Simulation summary

Task: estimate the PBEsol result for Sn3Ta3Ti9C8As3 (space group No. 6).
Answer: formation energy -0.79 eV per atom